[LDA] NbRu2Ag (Fm-3m): lowest optical-branch frequency at the BZ center (negative for an imaginary mode) = 157.1 cm^-1
[PET-OMat-S (machine-learned potential)] NdFeCuSi3 (P-6m2, #187): lowest optical-branch frequency at the BZ center (negative for an imaginary mode) = 123.5 cm^-1